Formula, Symmetry, System, Functional, Theoretical band gap [eV]
NOIF4, "I4cm, tetragonal", at 3 GPa, HSE06+D3, 2.24